First-principles data

We ran isotropic Eliashberg theory in r²SCAN on Al8BC5 (Cm, no. 8) and found that its isotropic Migdal–Eliashberg critical temperature is 0.0 K.

We ran isotropic Eliashberg theory in r²SCAN on Ti3ON (R3c, no. 161) and found that its isotropic Migdal–Eliashberg critical temperature is 7.9 K.